Computed values

* monoclinic Al<sub>3</sub>InMg<sub>2</sub>O<sub>8</sub> (#8): PBEsol average Mg-site bond length (4 nearest neighbors) 1.945 Å